[DFT (r2SCAN)] tetragonal AlGe2Sb in I-42d: density = 4.619 g cm⁻³, avg. NN distance rNN = 2.540 Å, a-axis length = 5.942 Å, c = 11.97 Å, mean separation ⟨d⟩ between aluminum and its 4 closest neighbors = 2.498 Å
[HSE06+D3] monoclinic InAl2Se3 (indium aluminum selenide) in C2/m: density = 4.128 g cm⁻³, avg. NN distance rNN = 2.463 Å, a-axis length = 17.77 Å, lattice parameter b = 3.797 Å, c = 10.05 Å, ∠(a, c) of the conventional cell = 105.7 deg
[DFT (r2SCAN)] monoclinic CdCuBi4S8 (cadmium copper bismuth sulfide) in C2/m: density = 6.209 g cm⁻³, avg. NN distance rNN = 2.537 Å, a-axis length = 12.89 Å, lattice parameter b = 3.990 Å, c = 14.68 Å, ∠(a, c) of the conventional cell = 116.0 deg
[DFT (r2SCAN)] HfZrIr2Ni2 in Pm: density = 13.58 g cm⁻³, avg. NN distance rNN = 2.596 Å, mean separation ⟨d⟩ between hafnium and its 15 closest neighbors = 3.008 Å, mean separation ⟨d⟩ between zirconium and its 15 closest neighbors = 3.010 Å
[hybrid DFT (HSE06)] Li3TaO4 in I-43m: density = 5.937 g cm⁻³, avg. NN distance rNN = 1.965 Å, a-axis length = 8.409 Å, mean separation ⟨d⟩ between tantalum and its 6 closest neighbors = 2.009 Å
[DFT (PBEsol)] orthorhombic Al4Co4Ni4Cu3Ag in Immm: density = 7.923 g cm⁻³, avg. NN distance rNN = 2.432 Å, a-axis length = 6.384 Å, lattice parameter b = 7.562 Å, c = 7.614 Å, mean separation ⟨d⟩ between copper and its 12 closest neighbors = 2.533 Å
[r²SCAN+D3(BJ)] triclinic As7P in P1: density = 5.031 g cm⁻³, avg. NN distance rNN = 2.408 Å, a-axis length = 5.806 Å, lattice parameter b = 5.851 Å, c = 5.852 Å, mean separation ⟨d⟩ between phosphorus and its 3 closest neighbors = 2.359 Å
[DFT (r2SCAN)] orthorhombic LaYAl2O6 (lanthanum yttrium aluminum oxide) in Imm2: density = 5.954 g cm⁻³, avg. NN distance rNN = 1.983 Å, a-axis length = 5.297 Å, lattice parameter b = 7.481 Å, c = 5.318 Å, mean separation ⟨d⟩ between lanthanum and its 12 closest neighbors = 2.664 Å
[DFT (r2SCAN)] Nb4Co5NiAl2 in Amm2: density = 8.256 g cm⁻³, avg. NN distance rNN = 2.476 Å, a-axis length = 7.601 Å, lattice parameter b = 4.893 Å, c = 8.426 Å, mean separation ⟨d⟩ between cobalt and its 12 closest neighbors = 2.609 Å
[DFT (r2SCAN)] rhombohedral intermetallic Sr2Ca2MgIn3 in R3m: density = 4.138 g cm⁻³, avg. NN distance rNN = 3.396 Å, a-axis length = 5.614 Å, c = 27.53 Å, mean separation ⟨d⟩ between strontium and its 8 closest neighbors = 3.441 Å, mean separation ⟨d⟩ between calcium and its 8 closest neighbors = 3.441 Å
[hybrid DFT (HSE06)] orthorhombic ordered Ba0.5Sr0.5O in Cmmm: density = 4.284 g cm⁻³, a-axis length = 9.590 Å, lattice parameter b = 9.972 Å, c = 4.166 Å, mean separation ⟨d⟩ between barium and its 4 closest neighbors = 2.559 Å, mean separation ⟨d⟩ between strontium and its 4 closest neighbors = 2.429 Å
[DFT (r2SCAN)] monoclinic Sc5In3C4S4 in Cm: density = 4.862 g cm⁻³, avg. NN distance rNN = 2.410 Å, a-axis length = 12.11 Å, lattice parameter b = 6.991 Å, c = 7.204 Å, ∠(a, c) of the conventional cell = 123.4 deg